Simulation summary

Crystal & Case & Method & Zn–Cl distance (bond formed in the reaction) [Å] & MBO of the Zn–Cl bond that forms in the reaction \\
\hline
pre-reactive complex for gas-phase ligand exchange between Ta(CH$_3$)$_3$Cl$_2$ and Zn(C$_2$H$_5$)$_2$ to form Ta(C$_2$H$_5$)(CH$_3$)$_3$Cl and Zn(C$_2$H$_5$)Cl & singlet spin state & ωB97X-D3(BJ) & 4.28 & 0.00 \\